| crystal | symmetry | method | remark | result |
|---|---|---|---|---|
| trigonal GePb2C2Sn | P3m1, #156 | TPSS | doubtful: it includes the strain energy of another functional's geometry | formation energy 0.93 eV per atom |
| cubic BaRbSb | F-43m, #216 | MGGAC | doubtful | hole mass (harmonic mean over directions) 1.319 m_e |